Calculated properties

monoclinic ZrO2 (space group P21/c), Sc on Zr's site next to Sc on Zr's site, charge -1, spin 1/2, about C1 symmetry, nucleus: Sc with 7 O at 2.06 to 2.35 Å, part of the defect, 2.19 Å from the atom with the most spin by PBEsol on HSE06 geometries (remark: transition-metal guests' couplings missed their lab check; this charge is never the stable one) → isotropic ⁴⁵Sc hyperfine coupling a -10.0 MHz, axial ⁴⁵Sc hyperfine coupling b (A∥ = a + 2b) -0.25 MHz
ordered Hf0.5Zr0.5O2 (space group Pc, #7), defect pair of carbon incorporated on the oxygen sublattice and scandium incorporated on the hafnium sublattice, polar orthorhombic phase, Hf and Zr in alternate (001) planes, charge 0, spin 1/2, on the O site with 2 Hf and 1 Zr at a mean 2.11 Å, about C1 symmetry, nucleus: Sc with 6 O at 2.03 to 2.28 Å and 1 C at 2.26 Å, part of the defect, 2.26 Å from the atom with the most spin by r2SCAN on HSE06 geometries (remark: transition-metal guests' couplings missed their lab check; this charge is never the stable one) → isotropic ⁴⁵Sc hyperfine coupling a -8.58 MHz, axial ⁴⁵Sc hyperfine coupling b (A∥ = a + 2b) 3.02 MHz